DFT results

When 2H-Si (0001) (d_slab = 12.7 Å, hydrogen termination) is calculated with GGA-PBEsol, the electron affinity is 3.7 eV.

When LuRbSe2 (11-20) in R-3m, rhombohedral (6.2 Å slab) is calculated with HSE06@PBE, the electron affinity is 2.2 eV.

When a sheet of BN in P-6m2 (2 layers) is calculated with r²SCAN (remark: doubtful), the electron affinity is 1.1 eV. In the lab, BN (cubic, F-43m) shows an electron affinity of -0.3 eV.

When Cl2Hg3O2 (010) in P2_1/c, monoclinic (10.6 Å slab) is calculated with HSE06@PBE (remark: doubtful: the cells may differ in a second way, such as a distortion that only some of them made, so their differences needn't come from the stated change), the electron affinity is 5.1 eV.